First-principles data

Within GGA-PBEsol, Ni7 V1 (No. 187) (on the lattice of HfNi7) is found to have a bulk modulus of 156 GPa.
Ag1 Ca1 Co1 Si2 (No. 119) (on the lattice of CaCoCuSi2) was studied in SevenNet-0 (machine-learned potential), where its bulk modulus equals 174 GPa.
C1 Fe2 P2 Sr2 (No. 12) was studied in PET-OMat-S (machine-learned potential), where its bulk modulus equals 76 GPa.
Co2 Ni1 W1 (No. 123) was studied in r2SCAN meta-GGA, where its bulk modulus equals 292 GPa.
Within PET-OMat-S (machine-learned potential), Ag1 Au2 Pd4 (No. 12) is found to have a bulk modulus of 143 GPa.
Mg3MoO6 (R3) was studied in r2SCAN meta-GGA, where its bulk modulus equals 156 GPa.
Within PET-OMat-S (machine-learned potential), Ag2ZnAlTe4 (Aem2) is found to have a bulk modulus of 41 GPa.
Ti2NiAl3 (R-3m) (on the lattice of Hf2NiAl3) was studied in GGA-PBEsol, where its bulk modulus equals 92 GPa.